Computed values

crystal & space group & method & result \\
\hline
orthorhombic calcium metatantalate (CaTa$_2$O$_6$) & Amm2, no. 38 & r2SCAN & density ρ 6.85 g/cm^3; energy of cohesion 7.13 eV per atom \\
tetragonal TbRuAsO & P4/nmm, no. 129 & r2SCAN & density ρ 8.88 g/cm^3; energy relative to competing phases -52 meV/atom; density of states at the Fermi energy 0.23 per eV per atom \\